First-principles data

At the rev-vdW-DF2 level, SiO adsorbed on Ru(10-15) shows a shortest O-Ru distance (adsorbate O, surface Ru) of 2.19 Å, a shortest Si-Ru distance (adsorbate Si, surface Ru) of 2.38 Å and an O-Si bond length of the adsorbed species of 1.67 Å.

At the vdW-DF2 level, acetone adsorbed on bare RuO2(110) (molecularly adsorbed at 0.85 per nm²) shows a shortest adsorbate–surface O–Ru distance of 2.18 Å.

At the r2SCAN+rVV10 level, atomic O adsorbed on bare RuAl(110) (coverage 1.00 per nm²) shows a shortest adsorbate–surface O–Ru distance of 2.01 Å and a shortest adsorbate–surface O–Al distance of 1.79 Å.